Simulation summary

MVS run on BaAuSn₃ (space group I4mm), -2% biaxial strain in the (001) plane finished: density of states within about 0.2 eV of the Fermi energy = 0.186 states/eV per atom